Calculated properties

[r²SCAN] Al2Si (space group P4/nmm), on the lattice of Mg2Si: mean distance to the nearest neighbour = 2.769 Å, mean distance from the Al site to its first shell of neighbours = 2.914 Å
[GGA-PBEsol] N3 Ta1 W2 (space group R32), keeping the TaNb2N3 lattice: mean distance to the nearest neighbour = 2.214 Å, mean distance from the W site to its 6 nearest neighbours = 2.216 Å
[GGA-PBEsol] Al1 As1 Ga2 Sb2 (space group I-4m2), ε = -3% along [110], all other strain components zero: mean distance to the nearest neighbour = 2.704 Å, shortest distance from Ga to its first shell of neighbours = 2.691 Å, longest distance from Ga to its first shell of neighbours = 2.839 Å
[r²SCAN] C1 In3 N3 Si1 (space group Pm), keeping the Ga3SiCN3 lattice: mean distance to the nearest neighbour = 1.841 Å, mean distance from the In site to its 4 nearest neighbours = 2.012 Å
[r²SCAN] Pb1 Pt3 Si2 Ti3 (space group Imm2), keeping the Ti3Pt3GeSi2 lattice: mean distance to the nearest neighbour = 2.461 Å, mean distance from the Pb site to its 10 nearest neighbours = 2.849 Å
[r²SCAN] NiAs-type MgTe (space group P63/mmc), shear strain of +1.5% between the [1-100] and [11-20] directions: mean distance to the nearest neighbour = 2.963 Å, shortest distance from Mg to its first shell of neighbours = 2.963 Å, longest distance from Mg to its first shell of neighbours = 2.986 Å
[r²SCAN] Ba2CuNiGe6 (space group Amm2), on the lattice of Ba2CuAgGe6: mean distance to the nearest neighbour = 2.688 Å, mean distance from the Ni site to its 5 nearest neighbours = 2.468 Å
[r²SCAN] Ba2 Ga3 Si1 (space group P6/mmm), biaxially strained by -3% in the (11-20) plane, cell otherwise fixed: mean distance to the nearest neighbour = 2.781 Å, shortest distance from Ba to its first shell of neighbours = 3.464 Å, longest distance from Ba to its first shell of neighbours = 3.534 Å
[r²SCAN] Sn2 Y3 Zr1 (space group P-4m2), keeping the Sc3ZrSn2 lattice: mean distance to the nearest neighbour = 2.984 Å, mean distance from the Y site to its first shell of neighbours = 3.200 Å
[HSE] Cd1 Se4 Zn3 (space group P-4m2), biaxially strained by +1.5% in the (110) plane, cell otherwise fixed: mean distance to the nearest neighbour = 2.522 Å, shortest distance from Se to its first shell of neighbours = 2.501 Å, longest distance from Se to its first shell of neighbours = 2.660 Å
[r²SCAN] Sn4S5 (space group I4/m), +2.4% biaxial strain in the (110) plane, other dimensions held: mean distance to the nearest neighbour = 2.665 Å, shortest distance from Sn to its first shell of neighbours = 2.637 Å, longest distance from Sn to its first shell of neighbours = 3.129 Å
[r²SCAN] Mo1 Ni2 (space group Cmcm), keeping the MoRh2 lattice: mean distance to the nearest neighbour = 2.640 Å, mean distance from the Ni site to its 12 nearest neighbours = 2.718 Å
[HSE] Hg1 Mg2 Te5 Zn2 (space group R3m), shear strain of +2.25% between the [0001] and [11-20] directions: mean distance to the nearest neighbour = 2.727 Å, shortest distance from Te to its first shell of neighbours = 2.664 Å, longest distance from Te to its first shell of neighbours = 2.821 Å
[r²SCAN] Al2 As1 B2 Bi3 (space group C2), keeping the Ga2B2AsBi3 lattice: mean distance to the nearest neighbour = 2.316 Å, mean distance from the Al site to its 4 nearest neighbours = 2.664 Å
[r²SCAN] La1 Na1 O4 V1 (space group P4/nmm), ε = -2.25% along [001], all other strain components zero (remark: not the ground state): mean distance to the nearest neighbour = 2.025 Å, shortest distance from O to its first shell of neighbours = 1.662 Å, longest distance from O to its first shell of neighbours = 2.836 Å
[r²SCAN] AlBiSe2 (space group C2/c), on the lattice of AlBiS2: mean distance to the nearest neighbour = 2.516 Å, mean distance from the Se site to its 3 nearest neighbours = 2.448 Å
[r²SCAN] La4Se3O4 (space group Amm2), -2.4% biaxial strain in the (010) plane, other dimensions held: mean distance to the nearest neighbour = 2.445 Å, shortest distance from O to its first shell of neighbours = 2.346 Å, longest distance from O to its first shell of neighbours = 2.426 Å
[r²SCAN] SrRu2O6 (space group P-31m), -4.5% biaxial strain in the (0001) plane, other dimensions held: mean distance to the nearest neighbour = 1.956 Å, shortest distance from O to its first shell of neighbours = 1.899 Å, longest distance from O to its first shell of neighbours = 1.899 Å
[r²SCAN] Pb3ZnS4 (space group P4/mmm), on the lattice of Pb3SnS4: mean distance to the nearest neighbour = 2.640 Å, mean distance from the Zn site to its 6 nearest neighbours = 2.773 Å
[r²SCAN] B2 CoFe, biaxially strained by +2.4% in the (110) plane, cell otherwise fixed: mean distance to the nearest neighbour = 2.477 Å, shortest distance from Co to its first shell of neighbours = 2.477 Å, longest distance from Co to its first shell of neighbours = 2.517 Å
[r²SCAN] SnSi5C6 (space group P3m1), -2.4% biaxial strain in the (0001) plane, other dimensions held: mean distance to the nearest neighbour = 1.880 Å, shortest distance from Sn to its first shell of neighbours = 2.025 Å, longest distance from Sn to its first shell of neighbours = 2.181 Å
[r²SCAN] CdZn5S4Se2 (space group P3m1), +4.5% shear strain between [0001] and [11-20]: mean distance to the nearest neighbour = 2.361 Å, shortest distance from S to its first shell of neighbours = 2.326 Å, longest distance from S to its first shell of neighbours = 2.497 Å
[r²SCAN] InGaY2N4 (space group R3m), +3.6% uniaxial strain along [11-20], other dimensions held: mean distance to the nearest neighbour = 2.127 Å, shortest distance from Ga to its first shell of neighbours = 1.934 Å, longest distance from Ga to its first shell of neighbours = 2.194 Å
[r²SCAN] Co1 Ni5 (space group P4/mmm), ε = +1.6% along [110], all other strain components zero: mean distance to the nearest neighbour = 2.463 Å, shortest distance from Ni to its first shell of neighbours = 2.454 Å, longest distance from Ni to its first shell of neighbours = 2.494 Å